Computed values

DFT-r2SCAN run on monoclinic hafnia (space group P2₁/c), complex of a Sc-for-Hf substitution and an Y-for-Hf substitution (Sc_Hf–Y_Hf) finished: lowest energy found relative to the nearest pair (charge -2, 4.54 Å apart) = -0.04 eV
DFT-r2SCAN run on 4H-SiC (space group P63mc), O on C's site next to Ti on Si's site finished: lowest energy found relative to the nearest pair (charge +2, 3.61 Å apart) = 0.87 eV
DFT-r2SCAN run on wurtzite GaN (space group P63mc), F on N's site next to O on N's site finished: lowest energy found relative to the nearest pair (charge +3, 4.5 Å apart) = -0.30 eV
DFT-r2SCAN run on zinc-blende GaAs (space group F-43m), As on Ga's site next to Zn on Ga's site finished: lowest energy found relative to the nearest pair (charge +1, 5.67 Å apart) = 0.16 eV